compound & symmetry & functional & PDOS(E$_F$) of vanadium 3d orbitals per eV per atom of V & PDOS(E$_F$) of rhodium 4d orbitals per eV per atom of Rh & PDOS(E$_F$) of zinc 3d orbitals per eV per atom of Zn \\
\hline
V$_2$Rh$_9$Zn & P4/mmm, #123 & r2SCAN & 0.75 & 0.69 & 0.035 \\